DFT results

We ran DFT-r2SCAN on LaNi2Si2 [P4/nmm] and found that its imaginary dielectric function ε_2 (interband only) at 0.5 eV is 61, its imaginary dielectric function ε_2 (interband only) at 0.75 eV is 40, its imaginary dielectric function ε_2 (interband only) at 1 eV is 24, its imaginary dielectric function ε_2 (interband only) at 1.25 eV is 19, its imaginary dielectric function ε_2 (interband only) at 1.5 eV is 13 and its imaginary dielectric function ε_2 (interband only) at 2 eV is 12.

We ran DFT-r2SCAN on Y6Pt2N [#14] and found that its E_form is -1.08 eV/atom.

When Fr2RbNbTe4 [I-42m] is calculated with r²SCAN+rVV10, the m_e* (∥ ab) is 0.90 m_0 and the effective electron mass in the c direction is 0.99 m_0.

We ran DFT-HSE06 on SiSeS [#12] and found that its calculated minimum vertical gap between the valence and conduction bands is 3.54 eV and its calculated E_g^SOC is 3.15 eV.

We ran r²SCAN+rVV10 on Ba3SnTe4 [#123] and found that its conduction-band effective mass is 0.23 m_0.

We ran DFT-r2SCAN on MgInGa6 [#123] and found that its real part of the dielectric constant at a wavelength of 633 nm is -53 and its imaginary part of the dielectric function at 633 nm is 19.

When PdSiP [#12] is calculated with DFT-r2SCAN, the spectral reflectance R(λ) at 450 nm is 38 %, the spectral reflectance R(λ) at 550 nm is 41 %, the spectral reflectance R(λ) at 633 nm is 43 % and the spectral reflectance R(λ) at 650 nm is 43 %.

We ran DFT-r2SCAN on Ti4MnFe3 [#123] and found that its EFG V_zz (Mn) is 1.85 ×10²¹ V/m², its asymmetry parameter η of the Mn EFG tensor is 0.00, its Mn NQCC (absolute value) is 14.7 MHz and its highest zero-field quadrupole resonance frequency of the Mn nuclei is 4.42 MHz.